DFT results

HSE gives CuLa2N3 in Immm a largest single-site spin moment (m_max) of 0.117 μB.